DFT results

At the rev-vdW-DF2 level, N2H4* dissociation to NH2NH* + H* on O/Ru(10-15) with 8.9 O atoms/nm² (slab cell with a surface area of 1.35 nm²) (remark: the layer rearranges into a higher form than its reference, and a lower one may exist; the search may have missed a lower arrangement of the layer) shows a N-H distance in the transition state (breaking bond) of 1.61 Å, a magnitude of the transition state's imaginary frequency (rigid slab) of 887 cm-1, a net Bader charge on the adsorbate in the transition state of 0.03 e and a zero-point correction to the forward barrier of -0.23 eV.